Au2CuInBi in P3m1; r2SCAN; theoretical density 12.28 g/cm3; average nearest-neighbor distance 2.756 Å; a 4.561 Å; average nearest-neighbor distance at the 5-coordinate Bi site 2.877 Å
W2S3Se in P3m1; PBE+D3(BJ); theoretical density 8.353 g/cm3; average nearest-neighbor distance 2.430 Å; a 3.184 Å; c 12.29 Å; average nearest-neighbor distance at the 6-coordinate W site 2.440 Å
TaSbS5 in I4mm; PBE; theoretical density 3.174 g/cm3; average nearest-neighbor distance 2.359 Å; a 6.721 Å; c 10.72 Å; average nearest-neighbor distance at the 5-coordinate Sb site 2.636 Å
Hf3N2O3 in Cmc21; r2SCAN; theoretical density 9.169 g/cm3; average nearest-neighbor distance 2.052 Å; a 3.928 Å; lattice constant b 10.58 Å; c 10.66 Å; average nearest-neighbor distance at the 6-coordinate Hf site 2.140 Å